DFT results

compound & space group & system & method & remark & result \\
\hline
RaB2O4 & R-3 & - & r2SCAN+rVV10 & - & bulk modulus 44 GPa \\
Cs$_{3}$BiSe$_{3}$ & P2$_{1}$3, no. 198 & - & r2SCAN+rVV10 & - & atomic volume 42 Å3/atom \\
Ba$_{3}$Nb$_{8}$HO$_{13}$ & Cmmm, no. 65 & compare: mixture & PBEsol against the same mixture relaxed again & - & ΔE vs. competing-phase mixture (PBEsol) 25 meV/atom \\
RbZn$_{3}$GaS$_{5}$ & C2, no. 5 & - & HSE06 hybrid DFT & - & calculated band gap E$_{g}$ 3.4 eV \\
ScMg$_{2}$ (10$\bar{1}$3) surface & P$\bar{3}$m1, no. 164 & - & r2SCAN meta-GGA & - & vacuum work function 3.6 eV \\
HgV$_{2}$O$_{6}$ & Pbca, no. 61 & - & r2SCAN+rVV10 & - & shear modulus G 49 GPa; tensile modulus 129 GPa \\
Ge2SeS2 & P21/c & - & r2SCAN meta-GGA & - & shear modulus G 8 GPa; tensile modulus 20 GPa \\
Cs2Li4Se2S & I4/mmm & - & HSE06 hybrid DFT & - & ΔH$_{f}$ -1.3 eV/atom \\
ScTiN$_{2}$ & R$\bar{3}$m, no. 166 & - & r2SCAN meta-GGA & - & crystal density 4.87 g/cm3; energy relative to competing phases -1 meV/atom; atomisation energy per atom 6.64 eV/atom \\
SrZrVGeO (001) surface & P4/nmm, no. 129 & - & r2SCAN meta-GGA & - & surface energy γ 0.5 J/m² \\
Mg$_{2}$ZrIn$_{4}$ & I4/mmm, no. 139 & - & r2SCAN+rVV10 & - & ΔH$_{f}$ -0.3 eV/atom \\
LaPr$_{2}$BiO$_{4}$I$_{4}$ & P4mm, no. 99 & - & HSE06 hybrid DFT & 4f levels left out & calculated E$_{g}$^dir 3.88 eV; calculated E$_{g}$^SOC 3.03 eV \\